First-principles data

Q: What does r²SCAN+SOC give for a (010)-oriented Y6N5F surface (C2/m) (5.2-Å-thick slab)?
A: The density of states within about 0.2 eV of the Fermi level is 0.676 states/eV per atom.

Q: What does SG4 give for the (110) surface of HgTl (Pm-3m) (8.0 Å film)?
A: The density of states within about 0.2 eV of the Fermi level is 0.478 states/eV per atom.

Q: What does r2SCAN meta-GGA give for a (110)-oriented TiNbPdZn surface (P4mm) (5.9-Å-thick slab)?
A: The density of states within about 0.2 eV of the Fermi level is 0.837 states/eV per atom.

Q: What does HSE06 hybrid DFT give for a (10-10)-oriented CaZnPb surface (P63mc) (12.2-Å-thick slab)?
A: The density of states within about 0.2 eV of the Fermi level is 0.327 states/eV per atom.

Task: estimate the r2SCAN meta-GGA result for a (001)-oriented ZrRh8Sb2 surface (Immm) (12.1-Å-thick slab).
Answer: density of states within about 0.2 eV of the Fermi level 0.999 states/eV per atom

Q: What does r2SCAN meta-GGA give for a (010)-oriented TaNb2W2Mo surface (Amm2) (6.8-Å-thick slab)?
A: The density of states within about 0.2 eV of the Fermi level is 0.948 states/eV per atom.

Task: estimate the DFT (PBEsol) result for the (100) surface of Co3NiSiGe (Pmn21) (5.5 Å film).
Answer: density of states within about 0.2 eV of the Fermi level 1.080 states/eV per atom, spin polarisation near the Fermi level -47.00 % and largest spin moment on one atom 1.167 μB

Q: What does HSE06 hybrid DFT give for a (110)-oriented BaCaZn surface (C2/m) (8.5-Å-thick slab)?
A: The density of states within about 0.2 eV of the Fermi level is 0.707 states/eV per atom.

Q: What does r2SCAN meta-GGA give for Sc3IrGa5 (P-62m) (remark: doubtful)?
A: The density of states within about 0.2 eV of the Fermi level is 0.316 states/eV per atom.

Q: What does DFT (PBEsol) give for Zr2AuC (Cmcm)?
A: The density of states within about 0.2 eV of the Fermi level is 0.624 states/eV per atom.

Q: What does HSE06 hybrid DFT give for SrRhGa3 (I4mm)?
A: The density of states within about 0.2 eV of the Fermi level is 0.444 states/eV per atom.

Task: estimate the DFT (PBEsol) result for a (11-20)-oriented ordered Mg0.25Zn0.75Rh surface (R-3m) (4.2-Å-thick slab) (remark: doubtful).
Answer: density of states within about 0.2 eV of the Fermi level 1.551 states/eV per atom

Task: estimate the HSE06 hybrid DFT result for a (100)-oriented MgGa2Al2 surface (I4/mmm) (4.1-Å-thick slab) (remark: doubtful).
Answer: density of states within about 0.2 eV of the Fermi level 0.296 states/eV per atom

Task: estimate the HSE06 hybrid DFT result for Ti2WRu (P4/mmm).
Answer: density of states within about 0.2 eV of the Fermi level 0.645 states/eV per atom and mean Fermi velocity 6.001 10⁵ m/s

Task: estimate the DFT (PBEsol) result for a (110)-oriented ordered Mg0.8Zn0.2Y surface (P4/mmm) (10.3-Å-thick slab).
Answer: density of states within about 0.2 eV of the Fermi level 1.296 states/eV per atom

Q: What does MS0 give for a (0001)-oriented Au3Ag surface (P63/mmc) (9.6-Å-thick slab) (remark: doubtful)?
A: The density of states within about 0.2 eV of the Fermi level is 0.342 states/eV per atom.

Task: estimate the r2SCAN meta-GGA result for a (10-10)-oriented C14 MgIr2 surface (8.9-Å-thick slab).
Answer: density of states within about 0.2 eV of the Fermi level 0.688 states/eV per atom

Task: estimate the optB86b-vdW result for a (110)-oriented Ti3Fe2Pd surface (P4/mmm) (10.1-Å-thick slab).
Answer: density of states within about 0.2 eV of the Fermi level 0.804 states/eV per atom

Q: What does r2SCAN meta-GGA give for a (001) film of TiCoGa2 (about 9 Å thick (on the ordered crystal's own axes), with Al for the outermost Ga)?
A: The density of states within about 0.2 eV of the Fermi level is 0.377 states/eV per atom.

Q: What does r2SCAN meta-GGA give for a (110)-oriented Sc5Ru4Ga surface (P4/mmm) (9.1-Å-thick slab)?
A: The density of states within about 0.2 eV of the Fermi level is 0.751 states/eV per atom.

Q: What does DFT-LDA give for AuAg2Sn (I-4m2)?
A: The density of states within about 0.2 eV of the Fermi level is 0.220 states/eV per atom and the mean Fermi velocity is 10.13 10⁵ m/s.

Q: What does HSEsol+SOC give for a (010) thin film of Hf2ZrIn3 (film thickness ca. 13 Å, Miller indices {110} in the underlying tetragonal lattice, Cd substitution at the outermost In positions)?
A: The density of states within about 0.2 eV of the Fermi level is 0.690 states/eV per atom.

Task: estimate the r²SCAN+D4 result for a (110)-oriented La5Cu4Zn surface (P4/mmm) (7.6-Å-thick slab).
Answer: density of states within about 0.2 eV of the Fermi level 0.965 states/eV per atom

Task: estimate the DFT-LDA result for a sheet of CoSe (R-3m) (1 layer).
Answer: density of states within about 0.2 eV of the Fermi level 0.905 states/eV per atom